DFT results

DFT (r2SCAN) gives CaGeO3 perovskite [Pnma] a TDDFT absorption depth at 30.4 nm of 13.0 nm, a TDDFT absorption depth at 58.4 nm of 7.6 nm, a 30.4 nm reflectivity calculated with time-dependent DFT of 3.57 % and a 58.4 nm reflectivity calculated with time-dependent DFT of 11.9 %.
DFT (r2SCAN) gives Ag₂FeSiS₄ [Pmn2₁] a TDDFT absorption depth at 30.4 nm of 33.0 nm, a TDDFT absorption depth at 58.4 nm of 14.6 nm, a 30.4 nm reflectivity calculated with time-dependent DFT of 0.30 % and a 58.4 nm reflectivity calculated with time-dependent DFT of 7.3 %.
DFT (r2SCAN) predicts that ScAl₂B₆ [P6/mmm] has a TDDFT absorption depth at 30.4 nm of 17.5 nm, a TDDFT absorption depth at 58.4 nm of 12.3 nm, a 30.4 nm reflectivity calculated with time-dependent DFT of 1.13 % and a 58.4 nm reflectivity calculated with time-dependent DFT of 30.6 %.
DFT (r2SCAN) gives Co(SCN)₂ [C2/m] a TDDFT absorption depth at 30.4 nm of 40.0 nm, a TDDFT absorption depth at 58.4 nm of 12.2 nm, a 30.4 nm reflectivity calculated with time-dependent DFT of 0.31 % and a 58.4 nm reflectivity calculated with time-dependent DFT of 8.78 %.